{"formula": "NaCl-type AgCl", "case": "+1% biaxial strain in the (001) plane, other dimensions held", "experiment": "unstrained AgCl (Fm-3m): static permittivity = 11.2 (293 K, at 10 kHz)", "xc": "LDA", "static dielectric constant ε0": 12.3}
{"formula": "In2GaAl3N6", "sg": "#156", "xc": "LDA", "static dielectric constant ε0": 28.8}